{"compound": "HgSnSeTe", "space_group": "R3m, No. 160", "method": "PET-OMat-S (machine-learned potential)", "remark": "doubtful: it includes the strain energy of another functional's geometry", "ΔE (vs. Amm2 phase) [meV/atom]": -64.90}
{"compound": "TiSSe", "space_group": "I212121", "method": "optB88-vdW", "effective mass of electrons [mₑ]": 1.27}
{"compound": "Cd2Hg2STe3", "space_group": "P3m1, No. 156", "system": "-0.5% biaxial strain in the (0001) plane", "method": "PBE0-1/3+SOC", "calculated lowest direct band-gap energy E_dir [eV]": 1.034, "elastic strain energy [meV/atom]": 0.400, "half-trace of the in-plane stress tensor (compression negative) [GPa]": -0.399}
{"compound": "cubic antiperovskite Ca3SnO", "method": "HSE", "formation enthalpy [eV per atom]": -1.68}
{"compound": "Mg4La4N4SO3", "space_group": "Cm, No. 8", "system": "+4.5% biaxial strain in the (001) plane, other dimensions held", "method": "PBEsol0", "calculated lowest direct band-gap energy E_dir [eV]": 2.646}
{"compound": "Sr2ZrPt3Sb4", "space_group": "P-4m2", "system": "+1.2% biaxial strain in the (001) plane", "method": "CHGNet 0.3.0 (machine-learned potential)", "remark": "doubtful: it relaxed to a cell whose proportions differ from the given one's by over 8%", "elastic strain energy [meV/atom]": 1.265, "half-trace of the in-plane stress tensor (compression negative) [GPa]": 0.635}
{"compound": "C18H10Cl2Bi2", "space_group": "P21/c, No. 14", "method": "LDA", "remark": "doubtful", "hole effective mass (harmonic mean over directions) [mₑ]": 1.776}
{"compound": "Mg2Pb3S3Se2", "space_group": "Imm2, No. 44", "system": "+2% biaxial strain in the (001) plane", "method": "PET-OMAD-S (machine-learned potential)", "average volume per atom [Å^3/atom]": 24.3}
{"compound": "Co2PdSiO4", "space_group": "Fmm2, No. 42", "system": "-1.5% biaxial strain in the (001) plane", "method": "mBEEF", "magnetic moment [Bohr magnetons per atom]": 0.75}
{"compound": "Ba2Cr4As4N", "space_group": "Pmmm", "system": "spins alternating (100) planes", "method": "r²SCAN", "average volume per atom [Å^3/atom]": 20.7}
{"compound": "Cd2Zn2S3Te", "space_group": "R3m, No. 160", "method": "SevenNet-l3i5 (machine-learned potential)", "GH [GPa]": 14.91, "E_VRH [GPa]": 40.82, "elastic stiffness coefficient c11 [GPa]": 68.99, "elastic stiffness coefficient c12 [GPa]": 38.43, "elastic stiffness coefficient c13 [GPa]": 39.65, "elastic stiffness coefficient c33 [GPa]": 102.0}
{"compound": "MoGeO2", "space_group": "P3m1, No. 156", "system": "on the lattice of MoSnO2", "method": "r2SCAN+rVV10", "density of states N(E) averaged over approximately EF ± 0.2 eV [states/eV per atom]": 0.431, "average electron speed at the Fermi level [10⁵ m/s]": 4.964}
{"compound": "Co3Si", "space_group": "Pm-3m, No. 221", "system": "no spin", "method": "HSE", "remark": "doubtful: it includes the strain energy of another functional's geometry", "relative energy (reference: run with ferromagnetic initial moments) [meV per Co atom]": 629.9}
{"compound": "ZrTiPd2Si2", "space_group": "R3m", "method": "GGA-PBEsol", "strong-absorption onset (α = 10 μm⁻¹) [eV]": 1.515, "reflectance at 589 nm [%]": 59.40, "RI at 589 nm": 5.369, "extinction coefficient κ (λ = 589 nm)": 3.511, "RI at 193 nm": 1.442, "extinction coefficient κ (λ = 193 nm)": 2.726}
{"compound": "Zr2Sn2S5Se3", "space_group": "P3m1, No. 156", "system": "at 2 GPa", "method": "MACE-MPA-0+D3(BJ) (machine-learned potential)", "average volume per atom [Å^3/atom]": 22.0}
{"compound": "Cu6InSn", "space_group": "P-6m2", "system": "+0.75% biaxial strain in the (0001) plane", "method": "r²SCAN", "density of states N(E) averaged over approximately EF ± 0.2 eV [states/eV per atom]": 0.297, "elastic strain energy [meV/atom]": 0.703, "half-trace of the in-plane stress tensor (compression negative) [GPa]": 1.314}
{"compound": "CrPt4Zn", "space_group": "P4/mmm, No. 123", "method": "PET-OMat-S (machine-learned potential)", "remark": "not the ground state; without LO-TO splitting", "highest optical phonon frequency at Γ [1/cm]": 260}
{"compound": "SmNiRuGe2", "space_group": "I-4m2, No. 119", "system": "at 4.5 GPa", "method": "r²SCAN", "remark": "doubtful: the cells may be in different spin or electronic states, so their differences needn't come from the stated change", "average volume per atom [Å^3/atom]": 16.9}
{"compound": "Cu9In2Ge", "space_group": "P4/mmm, No. 123", "system": "+2% biaxial strain in the (110) plane", "method": "BEEF-vdW", "average volume per atom [Å^3/atom]": 14.6}
{"compound": "HfTiMo2Si4", "space_group": "Pmm2, No. 25", "system": "at 4.5 GPa", "method": "r²SCAN", "largest Hf–ligand distance in the first coordination shell [Å]": 3.150, "dilatation ΔV/V [%]": -2.655}
{"compound": "Al7As3Bi4", "space_group": "R3m", "method": "r²SCAN", "formation enthalpy [eV per atom]": -0.20}
{"compound": "Fe2CoPt3Ni2", "space_group": "R3m, No. 160", "method": "GGA-PBEsol", "average volume per atom [Å^3/atom]": 12.7}
{"compound": "La4Al3", "space_group": "R-3, No. 148", "method": "GGA-PBEsol", "elastic stiffness coefficient c33 [GPa]": 101.0, "elastic stiffness coefficient c44 [GPa]": 12.05, "Voigt-Reuss-Hill Poisson ratio ν_VRH": 0.343, "longitudinal acoustic velocity (polycrystalline average) [km s⁻¹]": 3.639, "vt (polycrystal) [km s⁻¹]": 1.777, "θD from the mean sound velocity [K]": 198.0}
{"compound": "Ti2PtNiSi2", "space_group": "R3m", "system": "+1.2% uniaxial strain along [11-20]", "method": "LAK", "elastic strain energy [meV/atom]": 1.663, "uniaxial stress (tension positive) [GPa]": 2.636}